r²SCAN on HSE06 geometries gives S on O's site next to a vacancy of Hf in monoclinic HfO2 (P21/c) (charge -1, spin 1/2, on the O site with 3 Hf at a mean 2.08 Å, about C1 symmetry, nucleus: S with 1 O at 1.61 Å and 2 Hf at 2.77 to 3.30 Å, part of the defect and with the most spin) (remark: this charge is never the stable one; the isotropic part lacks core polarization) an isotropic component of the sulfur-33 hyperfine interaction of 67.8 MHz and an anisotropic ³³S hyperfine parameter b (A∥ = a + 2b) of 69.7 MHz.
r²SCAN on HSE06 geometries gives S replacing C neighboring vanadium replacing Si in 4H-SiC (P6_3mc) (4H polytype, charge 0, spin 3/2, on the quasi-cubic site of C and the quasi-cubic site of Si, about Cs symmetry, nucleus: S with 3 Si at 2.17 Å and 1 V at 2.30 Å, part of the defect, 2.3 Å from the atom with the most spin) (remark: the isotropic part lacks core polarization) an isotropic component of the sulfur-33 hyperfine interaction of -8.62 MHz and an anisotropic ³³S hyperfine parameter b (A∥ = a + 2b) of -0.16 MHz.